{"compound": "Pb3CdSSe3", "space_group": "Cm", "system": "(010) surface, 6.3 Å film", "method": "GGA-PBEsol", "surface formation energy [J/m2]": 0.47}
{"compound": "Ta5Cu4Ge4 (101) surface", "space_group": "#87", "system": "6.9-Å-thick slab", "method": "GGA-PBEsol", "surface formation energy [J/m2]": 2.37}
{"compound": "In5Sn2Bi4", "space_group": "P2/m", "system": "(100) surface, 8.3 Å film", "method": "LDA", "remark": "doubtful: it includes the strain energy of another functional's geometry", "surface formation energy [J/m2]": 0.41}
{"compound": "Sr2AsI (11-20) surface", "space_group": "#166", "system": "9.1-Å-thick slab", "method": "PET-OMAD-S (machine-learned potential)", "surface formation energy [J/m2]": 0.60}
{"compound": "Cr2InCl6 (10-11) surface", "space_group": "#162", "system": "12.7-Å-thick slab", "method": "GGA-PBEsol", "surface formation energy [J/m2]": 0.10}
{"compound": "Sr2AlO4 (001) surface", "space_group": "#139", "system": "6.2-Å-thick slab", "method": "r²SCAN", "surface formation energy [J/m2]": 0.67}
{"compound": "In2STe2 (100) surface", "space_group": "#44", "system": "6.5-Å-thick slab", "method": "HSE12", "remark": "doubtful: it includes the strain energy of another functional's geometry", "surface formation energy [J/m2]": 0.33}
{"compound": "Cs3GaF6 (11-20) surface", "space_group": "#148", "system": "10.1-Å-thick slab", "method": "LDA", "remark": "doubtful: it includes the strain energy of another functional's geometry", "surface formation energy [J/m2]": 0.34}
{"compound": "NaCl-type ThN (001) surface", "system": "7.7-Å-thick slab", "method": "PET-OMat-S (machine-learned potential)", "surface formation energy [J/m2]": 0.98}
{"compound": "ZrNiCuAl (11-20) surface", "space_group": "#187", "system": "10.3-Å-thick slab", "method": "GGA-PBEsol", "surface formation energy [J/m2]": 2.11}
{"compound": "Fe2AlB2 (100) surface", "space_group": "#127", "system": "8.3-Å-thick slab", "method": "HISS", "remark": "doubtful: it includes the strain energy of another functional's geometry", "surface formation energy [J/m2]": 2.66}
{"compound": "Pb2CdTe3 (001) surface", "space_group": "#71", "system": "19.9-Å-thick slab", "method": "PET-OMat-S (machine-learned potential)", "surface formation energy [J/m2]": 0.26}
{"compound": "BeZnGe2As4 (100) surface", "space_group": "#121", "system": "11.1-Å-thick slab", "method": "GGA-PBEsol", "surface formation energy [J/m2]": 0.97}
{"compound": "AgCl (11-20) surface", "space_group": "#160", "system": "8.4-Å-thick slab", "method": "HISS", "remark": "doubtful: it includes the strain energy of another functional's geometry", "surface formation energy [J/m2]": 0.20}
{"compound": "PtPdAgB", "space_group": "R3m", "system": "(11-20) surface, 7.7 Å film", "method": "HSE06", "remark": "doubtful: it includes the strain energy of another functional's geometry", "surface formation energy [J/m2]": 1.42}
{"compound": "RbEuS2 (11-20) surface", "space_group": "#166", "system": "4.1-Å-thick slab", "method": "TM", "remark": "doubtful: it includes the strain energy of another functional's geometry", "surface formation energy [J/m2]": 0.59}
{"compound": "Hf2PdSi2", "space_group": "C2/m", "system": "(010) surface, 7.8 Å film", "method": "SevenNet-l3i5 (machine-learned potential)", "surface formation energy [J/m2]": 1.86}
{"compound": "LiCaBi", "space_group": "Pnma", "system": "(100) surface, 15.4 Å film", "method": "rMS-RPBEl", "remark": "doubtful: it includes the strain energy of another functional's geometry", "surface formation energy [J/m2]": 0.80}
{"compound": "CoNiCuAl2 (11-20) surface", "space_group": "#156", "system": "3.9-Å-thick slab", "method": "r²SCAN", "surface formation energy [J/m2]": 1.73}
{"compound": "LaNi9In2", "space_group": "P4/mbm", "system": "(100) surface, 8.2 Å film", "method": "r2SCAN+rVV10", "surface formation energy [J/m2]": 2.09}
{"compound": "GaP", "space_group": "P42/mnm", "system": "(001) surface, 5.8 Å film", "experimental value": "GaP (F-43m): surface energy 1.5 J/m² (single crystal, (110) face, indentation bend fracture)", "method": "GGA-PBEsol", "surface formation energy [J/m2]": 0.84}
{"compound": "K2MoO2S2 (001) surface", "space_group": "#15", "system": "4.1-Å-thick slab", "method": "HSE06", "surface formation energy [J/m2]": 0.12}
{"compound": "YSc5S6 (010) surface", "space_group": "#12", "system": "11.0-Å-thick slab", "method": "HISS+SOC", "remark": "doubtful: it includes the strain energy of another functional's geometry", "surface formation energy [J/m2]": 1.01}
{"compound": "LiIO3 (10-10) surface", "space_group": "#173", "system": "9.4-Å-thick slab", "method": "GGA-PBEsol", "surface formation energy [J/m2]": 0.47}